* indium gallium oxide (amorphous, 2 In per 1 Ga), In atom (bonded to 6 O; 3.86 Å from the defect) at an O vacancy holding one H (charge +1; as H on metal; the missing O was bonded to 1 In and 2 Ga; nearest metals Ga at 1.9 Å, Ga at 2.5 Å, In at 2.6 Å, In at 2.9 Å and Ga at 3.6 Å): LAK on r²SCAN geometries (remark: such values missed their lab check, which had only other elements; a learned potential made the glass; the sign means little, as η is near 1) quadrupole coupling constant C_Q of ¹¹⁵In 169 MHz